Computed values

According to DFT (PBE), ordered CsZnCl₁.₅Br₁.₅ (P6̄m2) (remark: doubtful) has a directional harmonic mean hole mass ⟨1/m_h*⟩⁻¹ of 1.052 m₀. According to DFT (LDA), MnP2SnS6 (C2) has a directional harmonic mean hole mass ⟨1/m_h*⟩⁻¹ of 0.969 m₀ and a maximum local spin moment of 4.051 Bohr magnetons. According to DFT (PBEsol), ordered Cd₀.₂Zn₀.₈S (R3m) has a directional harmonic mean hole mass ⟨1/m_h*⟩⁻¹ of 0.480 m₀, an arithmetic mean of the Voigt and Reuss shear moduli of 29.56 GPa, a Young's modulus (Voigt–Reuss–Hill average) of 78.26 GPa, a second-order elastic constant C11 of 119.0 GPa and a second-order elastic constant C12 of 51.91 GPa. At the DFT (r2SCAN) level, ordered Sn₀.₁Ge₀.₂Si₀.₇ (P1) shows a directional harmonic mean hole mass ⟨1/m_h*⟩⁻¹ of 0.197 m₀. At the DFT (PBEsol) level, ordered CdTe₀.₂₅Se₀.₅S₀.₂₅ (P4̄2m) shows a directional harmonic mean hole mass ⟨1/m_h*⟩⁻¹ of 0.136 m₀. At the GLLB-SC level, a sheet of SbGaSe₂S shows a directional harmonic mean hole mass ⟨1/m_h*⟩⁻¹ of 0.457 m₀. At the DFT (PBEsol) level, Ga2YInAl2N6 (Cm) (remark: doubtful) shows a directional harmonic mean hole mass ⟨1/m_h*⟩⁻¹ of 0.829 m₀. According to DFT (LDA), Al2PAs (Pmn21) (remark: doubtful) has a directional harmonic mean hole mass ⟨1/m_h*⟩⁻¹ of 0.451 m₀. According to DFT (PBE), CdInAlO4 (Imma) (remark: doubtful) has a directional harmonic mean hole mass ⟨1/m_h*⟩⁻¹ of 1.441 m₀. At the DFT (PBEsol) level, Li₂CS₃ (C2/c) shows a directional harmonic mean hole mass ⟨1/m_h*⟩⁻¹ of 1.887 m₀. At the GLLB-SC level, ordered W₀.₅Mo₀.₅SSe (Cm) shows a directional harmonic mean hole mass ⟨1/m_h*⟩⁻¹ of 0.784 m₀. According to DFT (LDA), Al10InGaN12 (C2/m) has a directional harmonic mean hole mass ⟨1/m_h*⟩⁻¹ of 0.768 m₀.